Calculated properties

1. TaW2MoN4 (P-6m2), (11-20) facet, 5.7 Å thick film: HSEsol+SOC density of states within about 0.2 eV of the Fermi level 0.265 states/eV per atom
2. Ag2In9Pb (Cm), close pair: MACE-MPA-0 (machine-learned potential) interaction energy of the pair (negative for attraction) 0.021 eV
3. AgGa7 (Fm-3m), neutral Ag-on-Ga antisite (next to 2 Ag and 10 Ga), 32-atom cell: SOGGA (remark: doubtful) density of states within about 0.4 eV of the Fermi level 0.358 states/eV per atom
4. CaPdAuAg (I-4m2), (100) facet, 6.3 Å thick film: optB88-vdW work function 3.33 eV
5. Ta4W5Mo (P4/mmm): HSE06 calculated band gap 0.00 eV
6. LuVO3 (Pnma): HSE06 (remark: doubtful: it includes the strain energy of another functional's geometry) formation energy -3.25 eV per atom
7. cubic KTaO3, rhodium-on-tantalum substitution, 1 in every 8 substituted: r²SCAN lattice constant a 3.984 Å, mean distance from the doped site to its 6 nearest neighbours 1.982 Å, change in volume per atom -0.897 %
8. Au15AgIn4 (P4/mmm), neutral In vacancy (site 2 of 2), 40-atom cell, from the pure elements: BEEF-vdW (remark: doubtful: it includes the strain energy of another functional's geometry) formation energy 0.14 eV